Computed values

We ran r2SCAN with HSE06 band edges on a Mo₃Ga contact on c-BN(001) (remark: this method failed its lab check) and found that its electron barrier height is 3.83 eV and its hole barrier height is 1.95 eV.
When the KMgF₃(110)–Zn(0001) interface is calculated with r2SCAN+rVV10 with HSE06 band edges, the electron barrier height is 3.13 eV.
We ran r2SCAN+rVV10 with HSE06 band edges on a hexagonal Sm(0001) contact to cubic HfPdSn(110) (remark: this method failed a lab check: a barrier's change between two metals on one substrate; 4f levels left out) and found that its electron barrier height is 0.19 eV and its hole barrier height is 0.39 eV.
When a tetragonal TaP(101) contact to triclinic In₄Sn₃O₁₂(011̄) is calculated with r2SCAN+rVV10 with HSE06 band edges (remark: this method failed a lab check: a barrier's change between two metals on one substrate), the electron barrier height is -0.73 eV and the hole barrier height is 3.51 eV.
We ran r2SCAN with HSE06 band edges on a CaSi contact on ZnS(110) (remark: this method failed a lab check: a barrier's change between two contacts on one III–V crystal; this method failed a lab check: a barrier's change between two nitrides or other such compounds on Si or Ge) and found that its electron barrier height is 0.88 eV and its hole barrier height is 2.47 eV.
We ran r2SCAN with HSE06 band edges on a Tl contact on InAlAs₂(110) (remark: this method failed a lab check: a barrier's change between two contacts on one III–V crystal; this method failed a lab check: a barrier's change between two nitrides or other such compounds on Si or Ge) and found that its electron barrier height is 0.68 eV and its hole barrier height is 0.68 eV.
When a hexagonal Ti(101̄0) contact to tetragonal Si₃Ge(210) [diamond structure (310)] is calculated with r2SCAN+rVV10 with HSE06 band edges (remark: this method failed a lab check: a barrier's change between two metals on one substrate), the electron barrier height is 0.35 eV and the hole barrier height is 0.48 eV.
We ran r2SCAN with HSE06 band edges on Er on CdZnTe2(110) (remark: this method failed a lab check: a barrier's change between two contacts on one III–V crystal; this method failed a lab check: a barrier's change between two nitrides or other such compounds on Si or Ge; 4f levels left out) and found that its electron barrier height is 0.15 eV and its hole barrier height is 1.32 eV.